{"formula": "Al₄N₃P", "sg": "P3m1, no. 156", "case": "under an applied pressure of 3 GPa", "xc": "DFT (PBEsol)", "D(E) averaged from about 0.2 eV below to about 0.2 eV above E_F [states/eV per atom]": 0.084}
{"formula": "AgLaSn", "sg": "I4/mmm, no. 139", "xc": "HSE06 hybrid DFT", "remark": "doubtful: the average over energy may be far from the value at the Fermi level itself, and can even change the other way", "D(E) averaged from about 0.2 eV below to about 0.2 eV above E_F [states/eV per atom]": 0.838}
{"formula": "PuCl3", "sg": "P63/m", "case": "+4.5% biaxial strain in the (0001) plane", "xc": "HSE06 hybrid DFT", "remark": "doubtful", "D(E) averaged from about 0.2 eV below to about 0.2 eV above E_F [states/eV per atom]": 0.692, "spin polarization around the Fermi energy [%]": 100}
{"formula": "rock-salt HfN", "sg": "Fm-3m", "case": "+1.8% shear strain between [001] and [110]", "xc": "vdW-DF3-opt2", "D(E) averaged from about 0.2 eV below to about 0.2 eV above E_F [states/eV per atom]": 0.304, "average v_F [10⁵ m/s]": 10.82, "energy relative to the unstrained structure [meV atom⁻¹]": 1.461, "stress in shear [GPa]": 2.242}
{"formula": "La₂Cu₂GeAl", "sg": "P6̄m2, no. 187", "xc": "DFT (PBEsol)", "D(E) averaged from about 0.2 eV below to about 0.2 eV above E_F [states/eV per atom]": 0.855, "arithmetic mean of the Voigt and Reuss shear moduli [GPa]": 26.73, "Young's modulus E in the Hill approximation [GPa]": 71.57, "elastic constant C11 [GPa]": 125.3, "elastic constant C12 [GPa]": 54.53, "elastic constant C13 [GPa]": 63.27}
{"formula": "L12 TiIr₃", "sg": "Pm3̄m, no. 221", "case": "-1% biaxial strain parallel to (001)", "xc": "HSE06 hybrid DFT", "D(E) averaged from about 0.2 eV below to about 0.2 eV above E_F [states/eV per atom]": 0.486, "average v_F [10⁵ m/s]": 5.780, "energy relative to the unstrained structure [meV atom⁻¹]": 4.838, "direction-averaged in-plane stress σ_ip (positive for tension) [GPa]": -5.638}
{"formula": "Cu2Al3", "sg": "P-3m1", "case": "+2% uniaxial strain along [11-20], other dimensions held", "xc": "DFT (PBEsol)", "D(E) averaged from about 0.2 eV below to about 0.2 eV above E_F [states/eV per atom]": 0.264, "energy relative to the unstrained structure [meV atom⁻¹]": 3.353, "stress along the uniaxial loading direction (positive for tension) [GPa]": 3.502}
{"formula": "WTi₅", "sg": "R32, no. 155", "xc": "HSE06 hybrid DFT", "D(E) averaged from about 0.2 eV below to about 0.2 eV above E_F [states/eV per atom]": 0.956}